Calculated properties

Compound & Space group & System & Theory & Remark & Result \\
\hline
stannite Cu$_2$ZnSiTe$_4$ & I-42m, no. 121 & Cu on the Zn site (Cu$_\text{Zn}$), under the most favorable growth conditions for the defect & r2SCAN+rVV10 with HSE06 band edges & - & defect formation energy at the valence band maximum (q = 0) 0.29 eV; defect formation energy at the valence band maximum (q = -1) 0.33 eV \\
MgAgSb & I-4c2, no. 120 & Mg on the Ag site (Mg$_\text{Ag}$), under growth conditions most conducive to the defect, on the 4a site at (0, 0, 0.25) & r2SCAN with HSE06 band edges & further charges may be stable & defect formation energy at the valence band maximum (q = +1) 0.26 eV; defect formation energy at the valence band maximum (q = 0) 0.55 eV \\